{"compound": "Ba8InSn2", "space_group": "C2/m, monoclinic", "method": "DFT-r2SCAN", "C44 [GPa]": 12.8, "C55 [GPa]": 6.0, "C66 [GPa]": 13.3, "C15 [GPa]": -2.4, "C25 [GPa]": -1.8, "C35 [GPa]": 0.0}